Simulation summary

crystal & space group & case & theory & result \\
\hline
BaCa2F6 & Immm & (010) surface, 11.7 Å film & PBE & mean nearest-neighbour (NN) spacing 2.423 Å; film thickness (nucleus to nucleus) 10.80 Å; minimum atomic pair distance r_min 2.256 Å \\
Co3Fe(001) surface & C2/c, No. 15 & 8.1 Å thick film & PBEsol & mean nearest-neighbour (NN) spacing 2.411 Å; film thickness (nucleus to nucleus) 6.134 Å; minimum atomic pair distance r_min 2.396 Å \\
GaIn3S4 & - & two-dimensional (2D) nanosheet & PBE & mean nearest-neighbour (NN) spacing 2.476 Å; thickness between the outermost atoms 5.171 Å; lattice constant a 3.835 Å; lattice constant b 6.657 Å; Ga–neighbour distance averaged over the 4 closest atoms 2.469 Å; In–neighbour distance averaged over the 4 closest atoms 2.593 Å \\
CdPtY(110) surface & I4mm, No. 107 & 7.8 Å thick film & PBEsol & mean nearest-neighbour (NN) spacing 2.848 Å; film thickness (nucleus to nucleus) 5.380 Å; minimum atomic pair distance r_min 2.779 Å \\
orthorhombic InS & Pnnm & (001) surface, 3.9 Å film & PBEsol & mean nearest-neighbour (NN) spacing 2.520 Å; film thickness (nucleus to nucleus) 2.932 Å; minimum atomic pair distance r_min 2.520 Å \\
chalcopyrite InLiTe2(110) surface & - & 4.6 Å thick film & PBE & mean nearest-neighbour (NN) spacing 2.830 Å; film thickness (nucleus to nucleus) 2.738 Å; minimum atomic pair distance r_min 2.819 Å \\
RhMn & - & slab cut parallel to the (110) plane, roughly 8 Å in thickness, outermost Mn sites occupied by Ti & PBEsol & mean nearest-neighbour (NN) spacing 2.569 Å; thickness between the outermost atoms 6.583 Å; shortest interatomic distance between a substituted site and the remainder of the film 2.595 Å \\
B2 RhFe(110) surface & Pm-3m, No. 221 & 6.3 Å thick film & PBEsol & mean nearest-neighbour (NN) spacing 2.539 Å; film thickness (nucleus to nucleus) 4.274 Å; minimum atomic pair distance r_min 2.499 Å \\
wurtzite MgTe(10-10) surface & - & 15.8 Å thick film & PBEsol & mean nearest-neighbour (NN) spacing 2.751 Å; film thickness (nucleus to nucleus) 13.68 Å; minimum atomic pair distance r_min 2.667 Å \\
RhRu2 & P-3m1 & (10-10) surface, 11.7 Å film & PBE & mean nearest-neighbour (NN) spacing 2.612 Å; film thickness (nucleus to nucleus) 10.58 Å; minimum atomic pair distance r_min 2.566 Å \\
chalcopyrite SnCdAs2(110) surface & - & 8.6 Å thick film & r2SCAN & mean nearest-neighbour (NN) spacing 2.603 Å; film thickness (nucleus to nucleus) 7.359 Å; minimum atomic pair distance r_min 2.527 Å \\
ZnMgO2(110) surface & P4/mmm, No. 123 & 8.6 Å thick film & PBE & mean nearest-neighbour (NN) spacing 2.132 Å; film thickness (nucleus to nucleus) 6.560 Å; minimum atomic pair distance r_min 2.107 Å \\
D022 VNi3 & I4/mmm & (100) surface, 3.5 Å film & PBEsol & mean nearest-neighbour (NN) spacing 2.337 Å; film thickness (nucleus to nucleus) 1.793 Å; minimum atomic pair distance r_min 2.310 Å \\
ScLa3(0001) surface & P6_3/mmc, No. 194 & 11.3 Å thick film & LDA & mean nearest-neighbour (NN) spacing 3.335 Å; film thickness (nucleus to nucleus) 8.418 Å; minimum atomic pair distance r_min 3.326 Å \\
Al2RuN3(010) surface & Pmmn, No. 59 & 6.2 Å thick film & PBEsol & mean nearest-neighbour (NN) spacing 2.014 Å; film thickness (nucleus to nucleus) 4.240 Å; minimum atomic pair distance r_min 1.955 Å \\
TiZrHfN3(11-20) surface & P3m1, No. 156 & 7.8 Å thick film & r2SCAN & mean nearest-neighbour (NN) spacing 2.096 Å; film thickness (nucleus to nucleus) 6.295 Å; minimum atomic pair distance r_min 1.978 Å \\
Si2Ge2H & - & sheet, with F for the outermost H & PBEsol & mean nearest-neighbour (NN) spacing 2.097 Å; thickness between the outermost atoms 13.81 Å; shortest interatomic distance between a substituted site and the remainder of the film 1.619 Å \\
YN & - & (001) film, about 7 Å thick, with In for the outermost Y & PBEsol & mean nearest-neighbour (NN) spacing 2.364 Å; thickness between the outermost atoms 4.752 Å; shortest interatomic distance between a substituted site and the remainder of the film 2.352 Å \\
WMoO6 & Pmc21 & sheet, 2 layers & rev-vdW-DF2 & mean nearest-neighbour (NN) spacing 1.787 Å; thickness between the outermost atoms 13.56 Å; average spacing between neighboring layers 7.212 Å \\
PdInSn2 & P-3m1 & (11-20) surface, 6.7 Å film & PBEsol & mean nearest-neighbour (NN) spacing 2.725 Å; film thickness (nucleus to nucleus) 4.641 Å; minimum atomic pair distance r_min 2.681 Å \\
Cs5ClBr4(100) surface & I4/m, No. 87 & 16.9 Å thick film & PBEsol & mean nearest-neighbour (NN) spacing 3.473 Å; film thickness (nucleus to nucleus) 15.96 Å; minimum atomic pair distance r_min 3.382 Å \\
FeMo2 & - & slab cut parallel to the (001) plane, film thickness ~13 Å, {110}-oriented with respect to the parent cubic axes, W in place of the outermost Mo & PBE & mean nearest-neighbour (NN) spacing 2.586 Å; thickness between the outermost atoms 10.52 Å; shortest interatomic distance between a substituted site and the remainder of the film 2.570 Å \\
columbite-type SnO2(001) surface & - & 5.3 Å thick film & PBEsol & mean nearest-neighbour (NN) spacing 2.000 Å; film thickness (nucleus to nucleus) 4.350 Å; minimum atomic pair distance r_min 1.971 Å \\
orthorhombic LuLaO3(100) surface & - & 11.8 Å thick film & LDA & mean nearest-neighbour (NN) spacing 2.167 Å; film thickness (nucleus to nucleus) 10.44 Å; minimum atomic pair distance r_min 2.045 Å \\